First-principles data

| compound | case | theory | remark | result |
|---|---|---|---|---|
| one-OH-one-H-per-dimer Si(100)-(2×1) with all OH on the same side of the row | etch step (*Si)2(*SiH)Si(OH) + HBr(g) → (*Si)2SiBr(OH) + *SiH2 (HBr breaking the Si-Si dimer bond), cell area 1.18 nm² | r2SCAN+rVV10 | - | difference in zero-point energy between the transition state and the adsorbed state (TS minus adsorbed) -0.06 eV; zero-point vibrational energy correction to the TS energy, with separated reactants as the zero of energy -0.01 eV; zero-point energy correction to the pre-reaction adsorption energy 0.05 eV; difference in zero-point vibrational energy between the product and the separated reactants 0.08 eV |
| dissociative ionization of gaseous PdCl by electron impact to form Pd⁺ + Cl + 2 e⁻ | - | B2GP-PLYP-D3(BJ)//ωB97X-D3(BJ) | not checked against measurements; includes a large, rough spin-orbit shift | reaction threshold energy from thermochemistry at 0 K 11.08 eV |
| excess Al atom in non-crystalline MgAl2O4 | defect charge +3, ensemble average over cells | r2SCAN | a learned potential made the glass | Q_Bader(Al) at the saddle point of the migration path 2.56 e; M_tot (migration transition state) 0 Bohr magnetons; NN distance of Al (migration transition state, TS) 1.78 Å; strain energy of the glass at the transition state of migration 8.54 eV |
| dissociative electron attachment to gas-phase PHF2 yielding PHF⁻ + F | - | B2GP-PLYP-D3(BJ)//ωB97X-D3(BJ) | not checked against measurements | reaction threshold energy from thermochemistry at 0 K 4.20 eV |